Simulation summary

cesium tetraperoxotantalate (space group I-42m, #121)
functional: r2SCAN
rms vibrational amplitude of cesium along a single axis at T = 0 K: 0.050 Å
rms vibrational amplitude of tantalum along a single axis at T = 0 K: 0.034 Å
rms vibrational amplitude of oxygen along a single axis at T = 0 K: 0.069 Å

L12 TiPt3 (space group Pm-3m)
functional: r2SCAN
rms vibrational amplitude of titanium along a single axis at T = 0 K: 0.043 Å
rms vibrational amplitude of platinum along a single axis at T = 0 K: 0.029 Å

K2YbMgBi2 (space group P-4m2)
functional: r2SCAN+rVV10
rms vibrational amplitude of potassium along a single axis at T = 0 K: 0.070 Å
rms vibrational amplitude of ytterbium along a single axis at T = 0 K: 0.038 Å
rms vibrational amplitude of magnesium along a single axis at T = 0 K: 0.065 Å
rms vibrational amplitude of bismuth along a single axis at T = 0 K: 0.038 Å

CaY2ZrO6 (space group R3, #146)
functional: r2SCAN
rms vibrational amplitude of calcium along a single axis at T = 0 K: 0.045 Å
rms vibrational amplitude of yttrium along a single axis at T = 0 K: 0.035 Å
rms vibrational amplitude of zirconium along a single axis at T = 0 K: 0.033 Å
rms vibrational amplitude of oxygen along a single axis at T = 0 K: 0.056 Å